Crystal & Symmetry & Case & Theory & Remark & Result \\
\hline
AgZr2 & Cmmm & - & DFT-PBE & - & density of states within about 0.2 eV of the Fermi energy 1.526 states/eV per atom \\
In3Sb2As & P3m1 & - & PBE+D3(BJ) & doubtful & elastic stiffness coefficient c44 17.73 GPa; isotropic Poisson ratio (VRH) 0.299; theoretical Vickers hardness (Hv, empirical model) 3.103 GPa; longitudinal sound speed in the polycrystalline material 3.601 km s⁻¹; S-wave velocity of the polycrystalline material 1.927 km s⁻¹; Debye temperature ΘD from the average sound velocity 199.4 K \\
NbP & P-6m2, no. 187 & - & DFT-PBE & - & density of states within about 0.2 eV of the Fermi energy 0.263 states/eV per atom; average Fermi velocity 3.077 10⁵ m/s; Drude plasma energy ħω_p averaged over directions 2.146 eV; c-axis Drude plasma frequency 2.589 eV; directionally averaged resistivity–mean free path product 43.05 10⁻¹⁶ Ω m²; ρλ perpendicular to the c-axis 50.92 10⁻¹⁶ Ω m² \\
VSeTe & P-6m2, no. 187 & -3.6% equibiaxial strain in (0001) & rev-vdW-DF2 & - & a-axis length 3.320 Å; lattice constant c 13.49 Å; mass density 6.643 g/cm^3; average nearest-neighbor distance 2.584 Å; shortest bond length from Se to its first coordination sphere 2.491 Å; longest Se bond length in the first coordination shell 2.491 Å \\